Computed values

1. regular Si-O bond in the near-interface region of SiO₂ on the (001) surface of Si₀.₅Ge₀.₅ strained to Si, 0.6 Å into the Si0.5Ge0.5 from interface 1, total charge 0, reaction: Si-O + NH3 → Si-NH2 + H-O: r2SCAN+rVV10 (remark: one path at one site in one model; the bonds that change differ from those named; not checked against measurements) initial-state energy relative to the isolated neutral site and gas-phase NH₃ 0.03 eV, FS energy referenced to the separated reactants, neutral site and gas-phase NH₃ 1.55 eV